Computed values

Calculations on NaLiZnO2 (C2/m) with DFT-PBEsol (remark: doubtful) yield a hole effective mass m_h* harmonically averaged over directions of 0.940 mₑ. With SevenNet-0 (machine-learned potential), we obtain for ordered SrHf0.5Zr0.5O3 (P4/m) a Debye temperature from elastic constants of 518.1 K.